Simulation summary

At the PET-MAD-S 1.6+D3(BJ) (machine-learned potential) level, LaHBrI (P6₃mc) shows a volume of 27.6 Å³ per atom.

According to PBEsol+D3, Ca₂PF (Pmmn) has a volume of 20.4 Å³ per atom.

According to PET-OMAD-S (machine-learned potential), Ba2Pd2Ag (C2/m) has a volume of 25.6 Å³ per atom.

At the MACE-MPA-0+D3(BJ) (machine-learned potential) level, Zn₆SeTe₅ (R3) shows a volume of 27.6 Å³ per atom.